Task: estimate the DFT (r2SCAN) result for a single Cl-for-O substitution in amorphous-phase InGaZnO4 (charge -1, as a chloride ion, with two electrons trapped near it, with Cl bonded to Zn at 2.27 Å, Zn at 2.52 Å, Zn at 2.61 Å) (remark: a learned potential made the glass).
Answer: highest harmonic wavenumber of the defect's atoms, with the host held 302 cm-1 and Bader charge of that Cl -0.68 e

Q: What does DFT (r2SCAN) give for interstitial Cl in amorphous In-Ga-Zn oxide (In:Ga:Zn = 5:1:6) (charge -1, as a chloride ion, with Cl bonded to Zn at 2.44 Å, Zn at 2.49 Å, In at 2.63 Å, In at 2.68 Å) (remark: a learned potential made the glass)?
A: The highest harmonic wavenumber of the defect's atoms, with the host held is 281 cm-1 and the Bader charge of that Cl is -0.67 e.